{"formula": "Pt5Au", "sg": "P4/mmm", "case": "aluminum-on-platinum substitution (site 3 of 3), sublattice concentration 1/20", "xc": "r²SCAN", "cell length a [Å]": 2.803, "c lattice constant [Å]": 11.89, "doped-site bond distance d_avg, averaged over the 12 nearest neighbours [Å]": 2.749, "volume change per atom [%]": -0.510}
{"formula": "NbW2S3Se3", "sg": "P3m1", "case": "Sb substituting for Nb, 1 in 4", "xc": "LDA", "remark": "doubtful: it includes the strain energy of another functional's geometry", "substitution energy [eV]": 4.53}
{"formula": "In3Ga3PSb5", "sg": "Cm", "case": "boron-on-gallium substitution (site 1 of 3), doped with 11.1% boron", "xc": "HSE06", "calculated max. energy gap near EF [eV]": 0.545, "calculated electronic gap between occupied and empty levels [eV]": 0.545}
{"formula": "YHf2Zn6", "sg": "P6/mmm", "case": "neutral yttrium-on-zinc antisite, 27-atom supercell", "xc": "PBEsol", "average DOS within approximately ±0.4 eV of the Fermi level [states/eV per atom]": 0.560}
{"formula": "Mg2SSe", "sg": "Pmmn", "xc": "SCAN", "calculated energy band gap [eV]": 2.58}
{"formula": "Ta2MoS5Se", "case": "sheet", "xc": "r2SCAN-L", "average DOS within approximately ±0.4 eV of the Fermi level [states/eV per atom]": 0.593}
{"formula": "PtCuAl3 (11-20)", "sg": "P3m1", "case": "4.2 Å thick film", "xc": "PET-OMAD-S (machine-learned potential)", "E_surf [J/m2]": 1.34}
{"formula": "SrGaNbO5", "sg": "C2/c", "xc": "DD-RSH-CAM", "calculated energy band gap [eV]": 5.89}
{"formula": "LuBiO2", "sg": "R-3m", "case": "(11-20) surface, 3.4 Å film", "xc": "vdW-DF-cx", "E_surf [J/m2]": 1.09}
{"formula": "Li4BaBi2", "sg": "R-3m", "case": "(10-10) surface, 7.0 Å film", "xc": "PET-OMat-S (machine-learned potential)", "remark": "doubtful: the cells may differ in a second way, such as a distortion that only some of them made, so their differences needn't come from the stated change", "E_surf [J/m2]": 0.60}
{"formula": "HgSbTeI", "sg": "Cm", "case": "In substituting for Hg, 1 in 6", "xc": "r²SCAN", "calculated max. energy gap near EF [eV]": 0.330, "calculated electronic gap between occupied and empty levels [eV]": 0.000}
{"formula": "LiCuIn2Se4", "sg": "I-42m", "case": "neutral vacant selenium site, 32 atoms per supercell, pure elements as reference", "xc": "PET-OMat-S+D3(BJ) (machine-learned potential)", "E_f [eV]": 2.39}
{"formula": "BaZnIn", "sg": "C2/m", "case": "neutral interstitial indium, 24 atoms per supercell, pure elements as reference", "xc": "SG4", "remark": "doubtful: it includes the strain energy of another functional's geometry", "E_f [eV]": -0.14}
{"formula": "RbK3Na2As2", "sg": "P3m1", "case": "neutral interstitial hydrogen, 32 atoms per supercell, pure elements as reference", "xc": "r²SCAN", "E_f [eV]": 0.41}
{"formula": "Nb2O2F3 (001)", "sg": "C2/c", "case": "5.4 Å thick film", "xc": "r2SCAN+rVV10", "average DOS within approximately ±0.2 eV of the Fermi level [states/eV per atom]": 0.345}
{"formula": "Al5P4Sb", "sg": "I-4", "xc": "rev-vdW-DF2", "remark": "doubtful", "average electron effective mass [m_0]": 0.32}